Simulation summary

| compound | symmetry | theory | mean distance d$_{avg}$ of the 9 nearest atoms from the Si site [Å] |
|---|---|---|---|
| Al$_4$Sc$_3$YSi$_4$ | Cm, No. 8 | r²SCAN | 2.753 |